First-principles data

crystal & space group & case & functional & remark & result \\
\hline
barium zirconium oxide BaZrO2 & R3m, no. 160 & ε_[0001] = -3%, uniaxial & PBE & doubtful & density of states N(E) averaged over approximately EF ± 0.2 eV 0.314 states/eV per atom \\
B2 RuAl & Pm-3m & - & LDA & - & density of states N(E) averaged over approximately EF ± 0.2 eV 0.778 states/eV per atom; Fermi-surface average of vF 5.675 10⁵ m/s; Drude ħω_p (rms average over x, y and z) 7.869 eV; ρ0λ averaged over transport directions 5.536 10⁻¹⁶ Ω m² \\
ordered Ta0.5Nb0.5W & P2/m, no. 10 & - & SCAN & - & density of states N(E) averaged over approximately EF ± 0.2 eV 0.639 states/eV per atom \\
NbMoAs2 & P-6m2 & +3.6% shear strain between [1-100] and [11-20] & r²SCAN & - & density of states N(E) averaged over approximately EF ± 0.2 eV 0.642 states/eV per atom \\
κ-Fe3AlC & Pm-3m & - & r²SCAN & - & density of states N(E) averaged over approximately EF ± 0.2 eV 0.744 states/eV per atom; spin polarisation in the vicinity of the Fermi level -50.40 %; largest single-site spin moment (m_max) 1.948 μ_B \\
SiC & P-6m2, no. 187 & - & r²SCAN & - & density of states N(E) averaged over approximately EF ± 0.2 eV 0.270 states/eV per atom; Fermi-surface average of vF 11.25 10⁵ m/s \\
Mn-Pt-Ni compound MnPtNi & P3m1, no. 156 & lattice fixed to that of MnFeNi & r²SCAN & - & density of states N(E) averaged over approximately EF ± 0.2 eV 1.161 states/eV per atom; Fermi-surface average of vF 3.598 10⁵ m/s \\
Fe-Ni compound Fe5Ni & C2/m, no. 12 & ε_[010] = -1.2%, uniaxial & PBEsol & - & density of states N(E) averaged over approximately EF ± 0.2 eV 1.080 states/eV per atom; spin polarisation in the vicinity of the Fermi level -31.95 %; largest single-site spin moment (m_max) 2.472 μ_B; strain energy per atom 0.384 meV atom⁻¹; uniaxial stress (+ tensile, − compressive) -0.796 GPa \\
Fe6GaBi & P-6m2 & - & WC & - & density of states N(E) averaged over approximately EF ± 0.2 eV 0.674 states/eV per atom; spin polarisation in the vicinity of the Fermi level -2.54 %; largest single-site spin moment (m_max) 2.392 μ_B \\
ZrTi2N3 & I4/mmm & - & PBEsol & - & density of states N(E) averaged over approximately EF ± 0.2 eV 0.379 states/eV per atom \\
tungsten sulfide WS3 & Pm-3m, no. 221 & - & r²SCAN & - & density of states N(E) averaged over approximately EF ± 0.2 eV 0.623 states/eV per atom; Fermi-surface average of vF 5.270 10⁵ m/s \\
Sr-Au compound SrAu5 & P6/mmm, no. 191 & - & PBEsol & doubtful & density of states N(E) averaged over approximately EF ± 0.2 eV 0.385 states/eV per atom \\
Ga2Al2N3As & P3m1, no. 156 & ε_[11-20] = +1%, uniaxial & r2SCAN+rVV10 & - & density of states N(E) averaged over approximately EF ± 0.2 eV 0.128 states/eV per atom \\
platinum palladium nickel silicide Pt2PdNiSi4 & Pm, no. 6 & biaxial ε∥ = -1%, (010) plane & AM05 & - & density of states N(E) averaged over approximately EF ± 0.2 eV 0.252 states/eV per atom \\
tantalum vanadium nitride TaVN2 & P-6m2, no. 187 & biaxial ε∥ = -1%, (0001) plane & LDA & - & density of states N(E) averaged over approximately EF ± 0.2 eV 0.092 states/eV per atom \\
Pt4Co2Ge3 & Amm2 & - & r²SCAN & - & density of states N(E) averaged over approximately EF ± 0.2 eV 0.336 states/eV per atom; spin polarisation in the vicinity of the Fermi level -50.59 %; largest single-site spin moment (m_max) 1.387 μ_B \\